Computed values

monoclinic Mg₂Sn₅Se₁₂ (P2/m) by DFT (r2SCAN) -> E_f -0.62 eV per atom
CsLa2Ir6Al2As4 (I4/mmm) by DFT (r2SCAN) -> E_f -0.78 eV per atom
Ac2TeS2 (P-3m1) by r2SCAN+rVV10 -> E_f -2.38 eV per atom
orthorhombic MgFeTa₄O₁₂ (Cmmm) by DFT (r2SCAN) -> E_f -2.94 eV per atom
Mn4GaSe8 (F-43m) by r2SCAN+rVV10 -> E_f -0.72 eV per atom
Ag8Al6RhHfF32 (P-1) by DFT (r2SCAN) -> E_f -2.81 eV per atom
Ca4Ga4Al2O12(O2) (Cm) by hybrid DFT (HSE06) -> E_f -2.52 eV per atom
orthorhombic Ti₆GaGe₅Sb₄Te₂ (Pmm2) by DFT (r2SCAN) -> E_f -0.49 eV per atom